Calculated properties

## orthorhombic Mg₂CdSc₆Ga₃ in Cmmm
DFT-r2SCAN results
formation energy: -0.43 eV/atom

## tetragonal Fr₂RbBiH₂F₄ in I4/mmm
DFT-r2SCAN results
formation energy: -1.85 eV/atom